Task: estimate the ΔSCF r²SCAN with transition dipole from the orbitals result for OV (q = 0) in cubic (3C) SiC.
Answer: radiative decay time 26.3 ns

Q: What does ΔSCF r²SCAN with transition dipole from the orbitals give for OV (q = 0) in 3C-SiC with one back C and strain components (−1%, −1%, −1%)?
A: The radiative decay time is 25.0 ns.